DFT results

NaRhZrO4 (Imma), Rh antisite on the Zr site by r2SCAN with HSE06 band edges (remark: further charges may be stable; Its formation energy is below zero at every Fermi level, so either the crystal takes up this defect in bulk, or a competing phase that would limit it isn't listed) => number of unpaired spins in charge state 0 1, number of unpaired spins in charge state -1 0.00, number of unpaired spins in charge state -2 1
Ca5Pd2 (C2/c), (001) surface, ending in CaPd over Ca by r2SCAN meta-GGA => γ_surf 0.7 J m-2